single Sr atom on freestanding 1T-ZrS2 monolayer with one S vacancy in the top S layer by RPBE on r²SCAN+rVV10 geometries (remark: not checked against measurements; assumes that the spin changes freely) → penetration barrier from above, relative to the landing site 3.27 eV, ΔE‡ for upward passage through the sheet, relative to the landing site on the lower face 3.50 eV, barrier to cross the sheet from its most stable binding site 3.55 eV
intact Si–O bond near the amorphous Al2O3/amorphous SiO2 interface, 0.4 Å into the amorphous Al2O3 from interface 1, total charge 0, reaction: Si-O + HF → Si-F + H-O by RPBE (remark: one path at one site in one model; an end point may not be fully relaxed; not checked against measurements) → energy of the initial state with respect to the neutral site plus free HF 0.09 eV, ETS relative to neutral site + HF(g) 1.85 eV, FS energy referenced to the separated reactants, neutral site and gas-phase HF 1.20 eV
a free-standing (101) film of 8 cation layers cut from polar orthorhombic (Pca21) HfO2, polar axis c, with 3 H2O taken up on each face per 36 Å² cell by r²SCAN on r²SCAN+rVV10 geometries (remark: not checked against measurements; it may have no barrier to the lower form; sensitive to the arrangement of H; only metastable) → vacuum level difference between the polar faces (positive minus negative) -2.81 eV
amorphous In2O3, In atom (bonded to 5 O at 2.07 to 2.23 Å), defect-free, quenched sample 7 by LAK on r²SCAN geometries (remark: such values missed their lab check, which had only other elements; a learned potential made the glass) → C_Q(¹¹⁵In) 196 MHz
the reaction N2H4* + F* → NH2NH* + HF* on Ir(211) precovered with 12.8 F per nm², 1.09 nm² cell by RPBE//rev-vdW-DF2 (remark: not checked against measurements; the layer rearranges into a higher form than its reference, and a lower one may exist; an adsorbed state may be short-lived) → ΔE of reaction with adsorbates at infinite separation 0.63 eV
Ti(CH3)2Cp2 adsorbed on N/Ti-terminated TiN(100) by optB88-vdW//rev-vdW-DF2 (remark: the same calculation in rev-vdW-DF2 missed its lab check) → adsorbate binding energy (negative = attractive) -1.05 eV, reaction energy of formation from solid titanium, gaseous CH4 and gaseous H2 10.22 eV
the reaction CH3C(CH)CH3* → CH3CCH3* + CH* on Mo/Si-terminated tetragonal MoSi2(110) by harmonic transition-state theory on r²SCAN+rVV10//rev-vdW-DF2 (remark: the same calculation in rev-vdW-DF2 missed its lab check on barriers; the barrier may be too low, as DFT didn't follow the whole path) → log10 of the forward rate coefficient in s⁻¹ at 200 °C 7.2, log10 of the forward rate coefficient in s⁻¹ at 300 °C 8.4, log10 of the forward rate coefficient in s⁻¹ at 400 °C 9.2, log10 of the reverse rate coefficient in s⁻¹ per surface site at 300 °C, for unit coverages of the reacting species 1.1
gaseous (SiMe2OMe)2O, name: 1,3-dimethoxytetramethyldisiloxane by G0W0@ωB97X-D3(BJ)//ωB97X-D3(BJ) → ionisation energy of occupied level 7, counted from the highest, degenerate levels grouped 12.6 eV, ionisation energy of occupied level 8, counted from the highest, degenerate levels grouped 12.7 eV, ionisation energy of occupied level 9, counted from the highest, degenerate levels grouped 13.1 eV, ionisation energy of occupied level 10, counted from the highest, degenerate levels grouped 13.4 eV, ionisation energy of occupied level 11, counted from the highest, degenerate levels grouped 13.8 eV, ionisation energy of occupied level 12, counted from the highest, degenerate levels grouped 14.1 eV
gaseous FeO, name: iron monoxide by G0W0@ωB97X-D3(BJ)//ωB97X-D3(BJ) (remark: not checked against measurements) → ionisation energy of occupied level 7, counted from the highest, degenerate levels grouped 11.8 eV, ionisation energy of occupied level 8, counted from the highest, degenerate levels grouped 12.9 eV, ionisation energy of occupied level 9, counted from the highest, degenerate levels grouped 25.8 eV, ionisation energy of occupied level 10, counted from the highest, degenerate levels grouped 26.7 eV
Al(CH3)3Cl* → Al(CH3)2Cl* + CH3* on Al-terminated NiAl(100) by RPBE//rev-vdW-DF2 (remark: this method puts whole depositions too far uphill; a bond is so stretched that an adsorbate may be little more than its pieces) → ΔE of reaction with adsorbates at infinite separation -1.02 eV
uncovered (110) face of molybdenum, band of the symmetric C-H stretch of CH3 bonded to three Mo (one mode per cell) at the reacting site after the step AlMe2(OiPr) → AlMe(OiPr)* + Me*, 1.1 nm² per periodic cell by rev-vdW-DF2 (remark: not checked against measurements; the product may have lower forms) → infrared intensity I⊥ (per cell, field perpendicular to the surface plane) 0.5 km/mol
β-Si3N4(0001) with 6.0 NH2 and 6.0 NH per nm², C atom (in a molecule with no bond to the surface; bonded to H, C and 2 Co) of intact adsorbed dicobalt hexacarbonyl tert-butylacetylene, coverage 0.67 per nm² by PBEsol ΔSCF on r²SCAN+rVV10 geometries (remark: its lab check passed, but had no case like this; less sure, as electrons probably drifted into a level that the hole pulls down) → EB(C 1s) (adsorbate-free surface E_vac = 0, calibrated to one experimental line) 289.18 eV
bare Si(100) slab with p(2×2) dimer buckling, C atom (bonded to 2 H, N and C; one of 6 alike) of intact adsorbed Ta(NtBu)(NEt2)3, θ = 0.42 nm⁻² by HSE06 ΔSCF on r²SCAN+rVV10 geometries (remark: not checked against measurements; at best metastable, as a reacted form is lower) → core-level C 1s binding-energy shift (relative to C bonded to 2 H, N and C in gaseous Ta(NtBu)(NEt2)3, a mean over 6 such atoms) -0.31 eV
the gas-phase dissociative ionization e⁻ + In(SiCl3)Cl2 → InCl2 + SiCl3⁺ + 2 e⁻ by CCSD(T)//ωB97X-D3(BJ) (remark: not checked against measurements) → thermochemical threshold at 0 K 10.39 eV
N dopant at the O site of amorphous In-Zn-O with cation ratio In:Zn = 1:1 by r²SCAN (remark: a learned potential made the glass; not checked against measurements, and a related check on crystals missed; the sites that gave a value needn't be typical) → SD over sites of the energy of incorporation from ½N2 into an existing oxygen vacancy (charge 0 before, -1 after, Fermi level at the conduction band edge) 0.34 eV
a-InGaZnO4 (6.9 OH/nm²), band of the umbrella of SiH3 bonded to O (mixed with the antisymmetric deformation of SiH3 bonded to O; one mode per cell) at the reacting site before the step O-SiH3* + H2O → O-SiH2(OH)* + H2 (earlier: SiH3(NiPr2) binds at O-H and loses NiPr2 as HNiPr2), 1.2 nm² per periodic cell by r²SCAN+rVV10 (remark: not checked against measurements; one small patch, and a learned potential made the glass) → infrared intensity I⊥ (per cell, field perpendicular to the surface plane) 25 km/mol